Calculated properties

Calculations on LaNiPtZn (R3m) with r²SCAN yield a La 5d partial density of states at the Fermi level per eV per La atom of 0.52, a La 4f partial density of states at the Fermi level per eV per La atom of 0.063, a Ni 3d partial density of states at the Fermi level per eV per Ni atom of 0.47, a Pt 5d partial density of states at the Fermi level per eV per Pt atom of 0.18 and a Zn 3d partial density of states at the Fermi level per eV per Zn atom of 0.015.

With r²SCAN, we obtain for La3Ni2Sn3 (Cmcm) a L* value of 75, an a* coordinate in CIELAB color space of 1, a colour coordinate b* of -1 and a CIELAB chroma C* of 1.

Calculations on pure-silica chabazite (SiO2) (R-3m) with r²SCAN yield a CBM effective mass of 0.71 m₀. As measured, SiO2 (amorphous) has an electron mass of 0.5 m_e (film, tunnelling effective mass, thermally grown thin oxide, Fowler-Nordheim tunnelling).

With r2SCAN+SOC, we obtain for C9H14N4O (P-1) a spin splitting ΔE_VB of 0.00 meV, a valence-band spin-splitting coefficient α of 0.00 eV Å, a conduction-band spin splitting Δ_c of 0.00 meV and a CB spin-splitting coefficient α of 0.00 eV Å.

With r²SCAN, we obtain for MnCo5 (P4/mmm) a g(E_F) of 0.93 per eV per atom.

Calculations on HgNiO2 (R-3m) with r2SCAN+U yield an E_form of -0.84 eV/atom.

With r²SCAN, we obtain for Ca8AgIn2 (C2/m) a shear modulus of 15.3 GPa, an elastic modulus of 38.4 GPa, a Poisson's ratio σ of 0.26, a crystal density of 3.01 g/cm³, a B of 25.6 GPa and a universal anisotropic index of 0.80.

Calculations on Sc6SnS3 (P21/m) with r²SCAN yield a mean atomic volume of 20.5 Å3/atom.